Computed values

Compound & Symmetry & System & Theory & Remark & Result \\
\hline
hydroxylated β-Ga$_{2}$O$_{3}$(010) with 5.8 terminal and 5.8 bridging OH/nm² & - & reaction O-GaMe2* + O → O-GaMe(CH2)* + OH (hydrogen abstraction by a radical; following O-H* + GaMe3 → O-GaMe2* + CH4; the grafted Ga is bonded to one O and one OH of the surface), surface supercell of 1.37 nm² & rev-vdW-DF2//r²SCAN+rVV10 & not checked against measurements; its electronic state is in doubt & ΔE$_{rxn}$ from the separated reactants to the adsorbed products, prior to desorption -1.21 eV; energy of desorption of the gaseous product 0.83 eV \\
amorphous multicomponent oxide with In, Ga and Zn cations in a mole ratio of 4:2:3 & - & O atom (bonded to 4 In; 4.00 Å from the defect) at an O vacancy holding two H (charge +2; as one H on metal and a hydroxyl; the missing O was bonded to 3 In and 1 Zn; nearest metals In at 2.0 Å, Zn at 2.1 Å, In at 2.3 Å, In at 2.7 Å and Ga at 3.1 Å) & r²SCAN & not checked against measurements; a learned potential made the glass; without the cell's charged background, about 0.2 eV higher per unit of positive charge; with the core hole its sign may differ & initial-state O 1s core-level shift (CLS) from the mean O binding energy in the defect-free film -0.12 eV; initial-state chemical shift of the O 1s XPS binding energy from the same atom's defect-free value 0.04 eV \\
C at the Σ11 (113)[1$\bar{1}$0] STGB in bcc Mo & - & area per solute atom of 0.99 nm² & PBEsol & only its sign in r2SCAN was checked against measurements & ΔW$_{sep}$ per solute atom (Rice-Wang), as-cleaved solute site, negative for embrittlement 0.93 eV \\
HZO & Pc, no. 7 & N–vacancy defect pair ($\mathrm{N_{O}}$–$\mathrm{V_{O}}$), polar orthorhombic phase, Hf and Zr in alternate (001) planes, charge 0, spin 1/2, on the O site with 1 Hf and 2 Zr at a mean 2.11 Å and the O site with 2 Hf and 2 Zr at a mean 2.19 Å, about C1 symmetry, nucleus: Zr with 5 O at 2.04 to 2.26 Å and 1 N at 2.07 Å, 3.93 Å from the atom with the most spin & HSE06 & the isotropic part lacks core polarization & ⁹¹Zr dipolar hyperfine term T (A∥ = a$_{iso}$ + 2T) -6.52 MHz \\
wurtzite GaN & P63mc & Sb on Ga's site, charge +1, spin 1/2, about C3v symmetry, nucleus: Ga with 4 N at 1.94 to 1.98 Å, 7.34 Å from the atom with the most spin & HSE06 & the isotropic part lacks core polarization & ⁶⁹Ga A-tensor eigenvalue of least magnitude 6.96 MHz; intermediate-magnitude principal value of the ⁶⁹Ga hyperfine tensor 6.96 MHz; gallium-69 hyperfine parameter along the principal axis of strongest coupling 7.71 MHz \\
Mo(HN(CH3)2)(N(CH3)2)2(NH) adsorbed on Mo/N-terminated β-Mo2N(001) & - & - & r²SCAN+rVV10//rev-vdW-DF2 & the same calculation in rev-vdW-DF2 missed its lab check & energy of formation from Mo(s), CH$_{4}$(g), NH$_{3}$(g) and H$_{2}$(g) 2.47 eV \\
InGaZnO$_{4}$:Sn (R3m, 25% substitution on the In site, [Sn] = 3.1×10²¹ cm⁻³) & - & non-SOC calculation, crystal with distinct Ga and Zn layers, ordered array of charge-neutral dopants, undoped lattice constants from r2SCAN & TASK on r²SCAN geometries & the same calculation in HSE06 missed its lab check & theoretical energy gap change due to doping, between the band edges of host character -0.390 eV \\
(0001)-oriented β-Si$_{3}$N$_{4}$ with surface concentrations of 6.0 × 10¹⁴ NH$_{2}$/cm² and 6.0 × 10¹⁴ NH/cm² & - & Ge atom (bonded to 4 Cl, and to N of the surface) of intact adsorbed GeCl4, surface concentration Γ = 0.67 nm⁻² & PBEsol ΔSCF on r²SCAN+rVV10 geometries & its lab check passed, but had no case like this; a 3p hole stands in for the 3d one; a bond of the surface opens & BE(Ge 3d5/2) relative to E$_{vac}$ of the surface prior to adsorption (single-line experimental calibration) 35.28 eV \\
single O$_{2}$ molecule in an interstitial position in amorphous InGaZnO$_{4}$ cooled from the melt at 270 K/ps & - & at a void-edge site hosting molecular O$_{2}$ (S = 1) at q = 0, neither O coordinated to a metal, E$_{F}$ = E$_{C}$, O$_{2}$ gas reference & r²SCAN & a learned potential made the glass; not checked against measurements, and a related check on crystals missed; without dispersion; one site in one model & E$_{form}$, charge state 0 -0.15 eV; E$_{form}$, charge state -1 -0.24 eV; E$_{form}$, charge state -2 -0.39 eV \\
amorphous multicomponent oxide with In, Ga and Zn cations in a mole ratio of 3:2:1 & - & 14 O atoms (those within 4 Å of the defect) at interstitial H (charge -1; as H on metal; nearest metals In at 1.9 Å, In at 1.9 Å, Zn at 2.7 Å, In at 3.2 Å and In at 3.3 Å) & r²SCAN & not checked against measurements; a learned potential made the glass; usually not the lowest form at this charge; without the cell's charged background, about 0.2 eV higher per unit of positive charge & mean O 1s binding energy shift in the initial-state approximation, relative to the same atoms without the defect -0.20 eV \\
Si(001) surface covered with SiO$_{2}$ & - & Si dangling bond (backed by three Si, a model of the Pb1 centre) near the interface, 0.6 Å into the Si from interface 2, total charge 0, reaction: Si• + H2 → Si-H + H & r²SCAN+rVV10 & one path at one site in one model; the end is hardly a minimum; the products have a lower arrangement; the same calculation in HSE06 missed its lab check & E$_{a}$,rev 0.01 eV; reaction energy (negative = exothermic) 1.01 eV \\
gaseous SnF4(OH2) & - & name: aquatetrafluorotin & ωB97X-D3(BJ) & - & θ$_{max}$(F–Sn–O) 174 deg \\
gaseous SnHBr2 & - & name: dibromohydridotin & ωB97M-V without VV10//ωB97X-D3(BJ) & - & molecular dipole moment 2.24 D \\
gas-phase dissociative ionization e⁻ + Ti(MeCp)I3 → TiI3 + MeCp⁺ + 2 e⁻ & - & - & ωB97M-V//ωB97X-D3(BJ) & not checked against measurements; the double hybrid and the other functionals disagree; a ground state's spin is unsure & thermodynamic threshold energy at 0 K 11.17 eV \\
tetragonal (P42/nmc) Hf0.5Zr0.5O2 with Yb on 6.25% of the cation sites and compensating vacancies on 1.56% of the O sites & - & stress-free, one quasi-random Hf15Zr15Yb2O63 cell & LDA & not checked against measurements & average high-frequency dielectric constant ε$_{∞}$ 5.34 \\
the reaction Ti(N(CH3)2)2Cl2(g) + 11/3 Al(CH3)3(g) + 9/2 H2(g) → Al3Ti(s) + 2/3 AlCl3(g) + 2 CH3NCH2(g) + 11 CH4(g) & - & - & ωB97M(2) with measured sublimation enthalpies and rev-vdW-DF2's formation energy of the solid & the same calculation in ωB97M-V missed its lab check & ΔH$_{rxn}$(298 K) -4.52 eV \\
corundum (alumina) & - & C–N defect pair ($\mathrm{C_{O}}$–$\mathrm{N_{O}}$), charge 0, spin 1/2, about C1 symmetry, nucleus: Al with 5 O at 1.84 to 2.01 Å and 1 N at 1.92 Å, 2.81 Å from the atom with the most spin & HSE06 & the sign means little, as η is near 1 & quadrupole coupling constant C$_{Q}$(²⁷Al) 4.52 MHz; asymmetry parameter of the electric-field-gradient (EFG) tensor 0.94 \\
silicon & - & S–Ni defect pair ($\mathrm{S_{Si}}$–$\mathrm{Ni_{i}}$), spin-polarized, total moment 1 μB at charge state +1 and 0 μB at charge state 0, not the lowest-energy structure but a metastable one at charge state +1 & HSE06 & it has rearranged away from the named sites & (0/+1) CTL above the VBM 0.51 eV; (0/+1) CTL below the CBM 0.63 eV \\
Ru(hfac)2(CO) adsorbed on Ru(0001) & - & hfac: hexafluoroacetylacetonate & optB88-vdW//rev-vdW-DF2 & the same calculation in rev-vdW-DF2 missed its lab check & ΔE$_{f}$ (vs. Ru(s), CH$_{4}$(g), H$_{2}$O(g), HF(g), H$_{2}$(g)) 16.59 eV \\
CH$_{2}$CCHCCH* → CH$_{2}$CCHC* + CH* on Al-terminated θ-CuAl$_{2}$(001) & - & - & harmonic transition-state theory on r²SCAN+rVV10//rev-vdW-DF2 & the same calculation in rev-vdW-DF2 missed its lab check on barriers; the surface itself rearranges & log10 k$_{b}$ (s⁻¹ per site, unit coverages) at 300 °C 0.5 \\
the aqueous oxidation of the Si-Si bond of Si(SiH3)(PH2)(OH)-SiH3 (a cluster model of silicon with phosphorus) by peracetic acid & - & 3 further explicit waters, etchant at 1 mol/L, multistep oxidation & ωB97M-V/C-PCM//B3LYP-D4 & this method missed its lab check & G$_{rel}$ of the reactant complex (RC) at 25 °C, with the infinitely separated reactants set to zero 26.2 kJ mol⁻¹; Gibbs free energy of the first transition state (Si-O bond formation and H transfer) relative to the separated reactants at 25 °C 87.3 kJ mol⁻¹; Gibbs free energy of the intermediate (adduct) relative to the separated reactants at 25 °C 77.7 kJ mol⁻¹; TS2 free energy at 25 °C referenced to infinitely separated reactants (Si-O bond making, Si-Si and O-O bond breaking) 96.9 kJ mol⁻¹; Gibbs energy ΔG of the post-reactive complex relative to the reactants at infinite separation (25 °C) -506.1 kJ mol⁻¹ \\
Ru2Al3 & I4/mmm & randomly placed Ru vacancies, 3.0 per 100 lattice sites, or 8% of the Ru sites & PBEsol & - & electronic density of states at the Fermi energy, N(E$_{F}$) 0.31 states/(eV atom) \\
aqueous reaction SiH(OH)$_{2}$-NHSiH$_{3}$ + OH⁻ (Si–N scission, SiN_x cluster model) & - & 3 extra explicit H2O, [etchant] = 1 M, associative pathway & r²SCAN-D4/SMD//B3LYP-D4 & this method missed its lab check; the change with temperature is unreliable; ωB97M-V's Si-N barriers are far below those from measured etch rates & log10 of the pseudo-first-order Eyring rate constant per bond in s⁻¹ at 80 °C and 1 mol/L etchant 5.7 \\
α-cristobalite SiO2(101) with 4.9 single silanols per nm² & - & reaction O-Hf(NEtMe)3* + HCOOH → O-Hf(NEtMe)2(O2CH)* + HNEtMe (co-reactant's ligand exchange; following O-H* + Hf(NEtMe)4 → O-Hf(NEtMe)3* + HNEtMe; the grafted Hf is bonded to one O and one OH of the surface), 1.63 nm² cell & r²SCAN+rVV10 & this method missed its lab check on barriers; a higher saddle may lie on the way; a lower path may exist; includes a rearrangement after desorption; the saddle may be that of another motion & overall barrier height, largest energy difference between any state and a later, higher one, counting desorption 0.54 eV \\
the aqueous cleavage of the Hf-O bond of Hf(OH)3-OHf(OH)3 (a cluster model of HfO2) by F⁻ & - & no further explicit waters, etchant at 1 mol/L, a path on which the metal first binds the new group & r²SCAN-D4/SMD//B3LYP-D4 & this method missed its lab check; the change with temperature is unreliable; the metal has fewer neighbors than in many solids, so may react far more easily than its film; the metal may hold too few waters; with so few waters the separated reactants lie too high, so the etchant seems too reactive; ωB97M-V's barriers on metals are below measured ones; forms with a further bridge, which can be much lower, were left out & log10 of the pseudo-first-order Eyring rate constant per bond in s⁻¹ at 80 °C and 1 mol/L etchant -1.9 \\
H atom loss from gaseous As(O)H$_{2}$ to form As(O)H & - & - & CCSD(T)//ωB97X-D3(BJ) & not checked against measurements & bond dissociation energy (BDE) at 0 K 1.53 eV \\
a bilayer of MoSSe (S-Mo-Se from the bottom) on MoSe2 in AbA BaB stacking & - & sites lettered from the bottom, anions in capitals, strained to a common lattice & optB86b-vdW & not checked against measurements & VBM energy with the top-side vacuum level set to zero -4.787 eV; CBM vs. vacuum (top surface) -3.940 eV \\
isolated neutral Zn–Hf atom pair & - & energetically lowest electronic state obtained & scalar-relativistic r²SCAN & - & HOMO level at 0.8 Å separation -4.60 eV; HOMO level at 0.9 Å separation -4.06 eV; HOMO level at 1 Å separation -3.70 eV; HOMO level at 1.1 Å separation -3.43 eV; HOMO level at 1.2 Å separation -4.23 eV; HOMO level at 1.3 Å separation -4.26 eV \\
Zn and Ti co-doped wurtzite GaN (8.33% and 8.33% of cation sites, respectively) & - & film orientation (0001), +2% biaxial strain, single quasi-random Ga$_{40}$Zn$_{4}$Ti$_{4}$N$_{48}$ supercell, mono-domain & PBEsol & the same calculation in r2SCAN+rVV10 missed its lab check & piezoelectric strain coefficient d$_{33}$,f of a clamped thin film, normal to the film plane 4.06 pm/V \\
clean c-TaN(100) with a distorted structure & - & surface Ta atom (bonded to 5 N, and to Cl of the adsorbate; 0.6 Å below the adsorbate-free surface's top heavy atom; one of 4 alike) beside intact adsorbed HfCl4, surface concentration Γ = 0.65 nm⁻² & RPBE ΔSCF on r²SCAN+rVV10 geometries & its lab check passed, but had no case like this; the thin slab distorts; the surface is metastable, as it has a lower form; the slab is probably too thin, so it may be 0.4 eV off; its calibration, in a metal, may not carry over & Ta 4f7/2 core-level binding energy relative to E$_{F}$ (calibrated against one experimental peak) 23.70 eV \\
rutile GeO2 & P42/mnm & Hf on Ge's site, neutral, 1e20 defects/cm³ & r²SCAN + T-matrix and Boltzmann transport & this method missed its lab check & average phonon-defect scattering rate at 1.5 THz due to the mass difference only 0.41 ns⁻¹; average phonon-defect scattering rate at 2 THz due to the mass difference only 1.6 ns⁻¹; average phonon-defect scattering rate at 3 THz due to the mass difference only 19 ns⁻¹; average phonon-defect scattering rate at 4 THz due to the mass difference only 130 ns⁻¹; average phonon-defect scattering rate at 6 THz due to the mass difference only 45 ns⁻¹; average phonon-defect scattering rate at 8 THz due to the mass difference only 31 ns⁻¹ \\
gaseous Zr(OMe)2 & - & name: dimethoxozirconium & PBE0-D3(BJ)//ωB97X-D3(BJ) & not checked against measurements; a ground state's spin is unsure & first vertical ionization energy 5.90 eV; adiabatic ionization energy 5.68 eV; vertical electron affinity (VEA) 0.34 eV; EA_adiab 0.57 eV \\